Simulation summary

Task: estimate the DFT-PBEsol result for Na2MoF6 (space group P-31m) (+1.5% biaxial strain in the (10-10) plane, other dimensions held).
Answer: magnetic moment 0.22 μB per atom

Q: What does DFT (r2SCAN) give for MnPtNiSn (space group F-43m) (at 4 GPa)?
A: The magnetic moment is 1.08 μB per atom.